Co1 Sn1 Te1 (P21/c)
functional: sX-LDA
theoretical band gap: 0.00 eV

Cd3 Ni4 Si1 (P4/mmm), at p = 9 GPa
functional: PBEsol
volume: 12.9 Å³ per atom

Cr1 Cu1 Ga2 Ir2 V2 (P-4m2)
functional: PBEsol
density: 11.72 g/cm³
mean distance to the nearest neighbour: 2.533 Å
lattice constant a: 4.173 Å
lattice constant c: 6.030 Å
mean distance from the V site to its 8 nearest neighbours: 2.575 Å

Fe1 O6 Pb2 Zn1 (R3), +3% strain along [0001], no Poisson relaxation
functional: r2SCAN
mean distance to the nearest neighbour: 2.070 Å
shortest distance from O to its first shell of neighbours: 2.007 Å
longest distance from O to its first shell of neighbours: 2.487 Å

Sn2GeTeSe3 (P1), P1 order with 46% unlike pairs
functional: PBEsol
volume: 26.6 Å³ per atom

Ni1 Pt1 W6 (P4/mmm)
functional: PBEsol+DMFT
largest lasting moment of a d shell in the paramagnet: 0.071 μB
largest instantaneous moment of a d shell: 1.064 μB
mass enhancement of the quasiparticles: 1.050

In1 Sc2 Te1 (R-3m)
functional: r2SCAN
density: 5.463 g/cm³
mean distance to the nearest neighbour: 2.940 Å
lattice constant a: 3.930 Å
lattice constant c: 22.66 Å
mean distance from the Te site to its 6 nearest neighbours: 2.927 Å

C2H4N2S2 (P21/c)
functional: LDA
mean electron mass: 1.15 electron masses

Hg2 O4 S1 (P2/c), +1.2% equibiaxial strain in (001)
functional: rev-vdW-DF2
theoretical smallest direct gap: 2.447 eV

Co3 Ru1 Sc4 (P4/mmm)
functional: PBEsol+DMFT
largest lasting moment of a d shell in the paramagnet: 0.160 μB
largest instantaneous moment of a d shell: 1.419 μB
mass enhancement of the quasiparticles: 1.291

Ag4 In3 Ni1 (P2/m), +2% equibiaxial strain in (100)
functional: r2SCAN
theoretical band gap: 0.00 eV

Fe2Ga2O5 (P-3m1), spins alternating (11-20) planes
functional: LDA
theoretical band gap: 0.00 eV

NaLi2Ba3SbBi2 (Amm2)
functional: r2SCANh
theoretical band gap: 1.39 eV

CrB-type YSi
functional: HSE06
theoretical band gap: 0.00 eV
measured: band gap = 0 eV (metallic, no gap)

Co2 Hf3 Ni3 (P-62m)
functional: AM05
remark: doubtful: it includes the strain energy of another functional's geometry
energy of formation: -0.37 eV per atom

V3PdN (Pm-3m)
functional: MACE-MPA-0 (machine-learned potential)
longitudinal speed of sound in a polycrystal: 6.574 km/s
transverse speed of sound in a polycrystal: 3.317 km/s
elastic Debye temperature: 481.2 K

Al1 Rh1 (P213)
functional: PBEsol+DMFT
largest lasting moment of a d shell in the paramagnet: 0.028 μB
largest instantaneous moment of a d shell: 1.125 μB

Fe3 Ir4 Si1 (I4/mmm)
functional: optB86b-vdW
remark: not the ground state
density of states within about 0.2 eV of the Fermi level: 1.134 states/eV per atom
spin polarisation near the Fermi level: -30.65 %
largest spin moment on one atom: 2.586 μB

Hf2 Mg1 Si2 (Immm)
functional: PET-OMat-S (machine-learned potential)
volume: 17.6 Å³ per atom

Mo1 S4 Sr1 (I41/amd), +1.5% equibiaxial strain in (001)
functional: PET-OMat-S+D3(BJ) (machine-learned potential)
volume: 28.7 Å³ per atom

C26H10N4O4 (P-1)
functional: r2SCAN+rVV10
theoretical band gap: 0.44 eV

Mg1 Pb1 Se1 Te1 (Pmm2)
functional: PET-MAD-S 1.6 (machine-learned potential)
energy of formation: -0.82 eV per atom

Ir1 Y3 Zn2 (P4/mmm)
functional: r2SCAN
theoretical band gap: 0.00 eV

F2 O1 Se1 (Pca21)
functional: LDA
hole mass (harmonic mean over directions): 1.036 m_e

ordered NbSn1.5Ge0.5 (Fdd2)
functional: PET-MAD-S 1.6 (machine-learned potential)
volume: 21.3 Å³ per atom

ordered In0.5Al0.5Se (P4/mmm)
functional: PBEsol
bulk modulus: 63 GPa

Co1 Ti5 (Cmmm)
functional: r2SCAN
lowest optical phonon at the zone centre (negative if imaginary): 69.26 cm⁻¹

Be2 Mg3 Se2 Te3 (R3m), cell parameters taken from Be2Cd3Se2Te3
functional: r2SCAN
hole mass (harmonic mean over directions): 0.506 m_e

Be3 S1 Te3 Zn1 (Imm2), ordered, space group Cm, 42% unlike pairs
functional: HSE12
hole mass (harmonic mean over directions): 0.312 m_e

Ga1 Hf1 Ni1 (P-62m), (0001) biaxial strain, ε∥ = +3%, ε⊥ = 0
functional: r2SCAN
density of states within about 0.2 eV of the Fermi level: 0.300 states/eV per atom
energy relative to the unstrained cell: 28.40 meV/atom
mean in-plane stress, positive in tension: 9.737 GPa

As1 Ba1 F1 Mg1 (P4/nmm)
functional: MS0
energy of formation: -2.18 eV per atom

Co1 Fe4 Ni1 Pt6 (P4/mmm), at p = 8 GPa
functional: PBEsol
volume: 12.8 Å³ per atom